At the r²SCAN+U with independent particles and r²SCAN+U's gap, at long wavelengths level, triclinic Ca12Fe8Zr7TiSi4O48 (space group No. 2) (gap: own, wavelength: 589, thickness: 500) shows a long-wave refractive index by independent particles of 2.02 and a long-wave birefringence by independent particles of 0.015.
According to r²SCAN+U with independent particles and HSE06's gap, at long wavelengths, orthorhombic NaMnVO4 (space group No. 62) (gap: HSE06, wavelength: 589, thickness: 500) has a long-wave refractive index by independent particles of 2.04 and a long-wave birefringence by independent particles of 0.057.
According to r²SCAN with independent particles and G0W0's gap, at long wavelengths, orthorhombic HfSnO4 (space group No. 65) (gap: G0W0, wavelength: 589, thickness: 500) has a long-wave refractive index by independent particles of 1.93 and a long-wave birefringence by independent particles of 0.101.
At the r²SCAN with independent particles and HSE06's gap, at long wavelengths level, MgZrF6 (space group Fm-3m) (gap: HSE06, wavelength: 589, thickness: 500) shows a long-wave refractive index by independent particles of 1.40 and a long-wave birefringence by independent particles of 0.000.